{"compound": "SnGe2O6", "space_group": "P42/mnm", "method": "HSE06 hybrid DFT", "calculated minimum direct band gap [eV]": 3.29, "calculated fundamental gap including spin–orbit effects [eV]": 3.29}
{"compound": "Hf4IrTl", "space_group": "P4/mmm", "system": "(001) facet, same orientation, cut at a different position", "method": "r2SCAN meta-GGA", "surface formation energy [J m-2]": 1.46}
{"compound": "crystal of GeO2 grown at anion share 1 and a temperature of 950 °C, with aluminum doping of 10^16 per cm³", "method": "Our DFT code (r²SCAN)", "remark": "an upper limit", "log10 of the compensating charge density in e/cm³": 12}
{"compound": "Pt2CuAl", "space_group": "Fm-3m", "method": "r2SCAN meta-GGA", "magnetic moment per atom [μB per atom]": 0.00}
{"compound": "YInS2", "space_group": "R-3m", "method": "r²SCAN+rVV10", "magnetic moment per atom [μB per atom]": 0.00}
{"compound": "LuUO4", "space_group": "P4/mmm", "method": "r2SCAN meta-GGA", "elongation of the equilibrium crystal shape": 1.1, "flatness of the Wulff construction": 1, "area fraction of the dominant facet family in the Wulff shape [%]": 76, "weighted surface energy of the Wulff shape [J m-2]": 0.84, "E_form (5 nm NP) [eV per atom]": -3.644, "Wadell sphericity of the Wulff polyhedron": 0.87}
{"compound": "crystal of GaAs grown at anion share 0.3 and a temperature of 1000 °C, with beryllium doping of 10^17 per cm³", "method": "VASP (PBEsol with hybrid band edges)", "log₁₀ of the hole density in cm⁻³": 17.01, "acceptor energy level [eV]": 0.0202, "chemical-potential supersaturation [eV]": -1.44}
{"compound": "Ba2AuAl", "space_group": "P21/m", "system": "(100) facet", "method": "RPBE", "energy of oxygen adsorption with the revised Perdew–Burke–Ernzerhof (RPBE) functional [eV]": -2.28}
{"compound": "AlSb:Zn (7% AlAs, [Zn] = 10^19 cm⁻³, growth temperature 900 °C, anion share 0.7)", "method": "HSE (33% exact exchange) with Kumagai-Oba correction", "acceptor energy level [eV]": 0.0387}
{"compound": "NbIrGa", "space_group": "P63/mmc", "method": "a learned potential, which relaxed it where DFT didn't", "equilibrium volume predicted by a machine-learned interatomic potential [Å³ per atom]": 15.17, "formation energy (MLIP relaxation, no DFT) [eV per atom]": -0.564, "energy above the hull after geometry optimization with a machine-learning force field alone [meV atom⁻¹]": 63}
{"compound": "ScOsGe", "space_group": "P-62m", "method": "r2SCAN meta-GGA", "formation energy per atom [eV per atom]": -0.69}
{"compound": "LaTh3N5", "space_group": "P3m1", "method": "r2SCAN meta-GGA", "formation energy per atom [eV per atom]": -1.70}